PtCu2Zn6 (P-3m1) by r²SCAN => plasma frequency 7.42 eV, root-mean-square Fermi velocity 12.2 ×10⁵ m/s, λ × ρ0 11.1 ×10⁻¹⁶ Ω m², lowest plasma frequency ωp 6.65 eV, maximum plasma energy ħω_p 7.77 eV, electrical resistivity times electron mean free path (ρ·λ) for transport along the best axis 10.2 ×10⁻¹⁶ Ω m²
GaMoTi2 (P4/mmm, No. 123) by r²SCAN => plasma frequency 4.18 eV, root-mean-square Fermi velocity 4.26 ×10⁵ m/s, λ × ρ0 12.5 ×10⁻¹⁶ Ω m², lowest plasma frequency ωp 3.42 eV, maximum plasma energy ħω_p 4.52 eV, electrical resistivity times electron mean free path (ρ·λ) for transport along the best axis 10.9 ×10⁻¹⁶ Ω m²